With r2SCAN with HSE06 band edges, we obtain for interstitial Co in ZrSiO4 [I41/amd] (in the growth that favours it most, with chemical potentials relative to the elements of 0 eV for Co) (remark: a lower state may be missing; not checked against measurements) a defect formation energy E^f for a mid-gap Fermi level of 2.57 eV.
Calculations on an O atom (bonded to 4 In; 3.51 Å from the defect) at an O vacancy (charge +2; the missing O was bonded to 3 In and 1 Zn; nearest metals In at 2.0 Å, Zn at 2.2 Å, In at 2.2 Å, In at 2.9 Å and Zn at 3.1 Å) in amorphous mixed oxide of indium, gallium and zinc in the atomic proportions 10:1:1 with HSE06 on r2SCAN geometries (remark: such values missed their lab check; a learned potential made the glass; includes a lasting rearrangement of the glass) yield a C_Q (e²qQ/h) of ¹⁷O of 2.43 MHz.
Calculations on CH₃ adsorbed on the Al/Ru-terminated RuAl(110) surface with detailed balance with unit sticking on r2SCAN+rVV10//rev-vdW-DF2 (remark: the same calculation in rev-vdW-DF2 missed its lab check on binding energies; the slab's lower magnetic state isn't used) yield a log10(k_d/s⁻¹) for desorption at 200 °C of -5.8, a log10(k_d/s⁻¹) for desorption at 300 °C of -1.9 and a log10(k_d/s⁻¹) for desorption at 400 °C of 0.8.
Calculations on the reaction O-GaEt2* + OH → O-GaEt(CH2CH2)* + H2O (hydrogen abstraction by a radical; following O-H* + GaEt3 → O-GaEt2* + C2H6; the grafted Ga is bonded to one O and one OH of the surface) on α-cristobalite SiO₂(101) surface with 4.9 single silanol groups/nm² (1.63 nm² cell) with r2SCAN+rVV10 (remark: not checked against measurements; no saddle was found) yield an E_a from the initial state of the path of 0.00 eV and an overall energy barrier including desorption (largest rise from any state to a subsequent one) of 0.58 eV.
Calculations on the band of the Al-O stretch of OH bonded to Al (5 modes per cell) on hydroxylated α-Al₂O₃(11̄02) (4.1 terminal OH/nm², 4.1 bridging OH/nm²) (1.2 nm² cell) with r2SCAN+rVV10 (remark: such values missed their lab check in r2SCAN+rVV10) yield an intensity-weighted average harmonic wavenumber of 686 cm⁻¹ and an ω_harm (D in place of H) of 679 cm⁻¹.
Calculations on the molybdenum–aluminum complex (Mo_In–Al_In) in bixbyite In₂O₃ (charge +1, spin 1, on the In site with 6 O at a mean 2.18 Å and the In site with 6 O at a mean 2.19 Å, about C1 symmetry, nucleus: Mo with 6 O at 2.01 to 2.17 Å, part of the defect and with the most spin) with HSE06 (remark: transition-metal guests' couplings missed their lab check; the orbital term is left out, and may be large) yield a smallest-magnitude principal value of the ⁹⁵Mo hyperfine tensor of 63.0 MHz, a ⁹⁵Mo HFC tensor principal component (intermediate in magnitude) of 88.1 MHz, a largest-magnitude principal component of the molybdenum-95 hyperfine interaction of 100 MHz and a core-polarisation component of the molybdenum-95 isotropic hyperfine interaction of 18.1 MHz.
Calculations on the lutetium–fluorine complex (Lu_Hf–F_O) in monoclinic HfO₂ [P2₁/c] (charge +1, spin 1/2, on the O site with 3 Hf at a mean 2.08 Å, about C1 symmetry, nucleus: Hf with 7 O at 2.04 to 2.26 Å, 3.51 Å from the atom with the most spin) with r2SCAN on HSE06 geometries (remark: the isotropic part lacks core polarization) yield a ¹⁷⁷Hf Fermi contact hyperfine interaction of -5.29 MHz and a dipolar ¹⁷⁷Hf hyperfine coupling constant T (A∥ = a_iso + 2T) of 0.06 MHz.
Calculations on AlP:S (F-43m, N_S = 3.8×10²⁰ cm⁻³, 1.56% of P sites) (periodic array of neutral dopants, at the undoped r2SCAN lattice, no spin-orbit coupling) with HSE06 on r2SCAN geometries (remark: not checked against measurements) yield a number of free electrons per dopant atom of 1 and a calculated undoped host band gap of 2.286 eV.
Calculations on AlF₃* → AlF₂* + F* on C-precovered, Al-terminated Al₃Ta(110) (8.6 C/nm²) (1.4 nm² cell) with harmonic transition-state theory on r2SCAN+rVV10//rev-vdW-DF2 (remark: the same calculation in rev-vdW-DF2 missed its lab check on clean surfaces' barriers; the surface itself rearranges; the layer rearranges into a lower form than its reference; the layer has a lower arrangement that the search missed; counts from the reactant's rearranged layer; the top may be too high, as its layer is in a higher form than the reactant's; may include a further rebuilding of the surface) yield a log10(k_f/s⁻¹) at 200 °C of 9.3, a log10(k_f/s⁻¹) at 300 °C of 10.0 and a log10(k_f/s⁻¹) at 400 °C of 10.6.
With PBEsol on HSE06 geometries, we obtain for F on O's site next to a vacancy of O in hexagonal La2O3 [P-3m1] (charge -3, spin 1, on the O site with 6 La at a mean 2.73 Å and the O site with 4 La at a mean 2.39 Å, about C1 symmetry, nucleus: La with 6 O at 2.41 to 2.94 Å, 3.71 Å from the atom with the most spin) (remark: the ground state is unsure) a spin density integrated over the atom's Voronoi cell of 0.123 electrons.
With binary-encounter-Bethe (BEB) theory on G0W0 levels//ωB97X-D3(BJ), we obtain for gaseous B(OMe)2 (name: dimethoxoboron) (remark: not checked against measurements) an electron energy at the ionization cross section maximum of 82 eV.
Calculations on the band of the symmetric Ru-C stretch of CH2 bonded to C and three Ru (mixed with the skeletal bend at Ru bonded to C and 9 Ru; 2 modes per cell) at the reacting site after the step ZnEt* → Zn* + Et* (earlier: ZnEt2 dissociates at its bond to Et) on clean Ru(0001) (1.0 nm² cell) with PBEsol (remark: such values missed their lab check in r2SCAN+rVV10; the product may have lower forms) yield an intensity-weighted average harmonic wavenumber of 374 cm⁻¹.